{"formula": "Sr2YbCu2O4Cl2", "sg": "I4/mmm", "xc": "r2SCAN+U", "DOS(EF) (with SOC) [per eV per atom]": 0.52}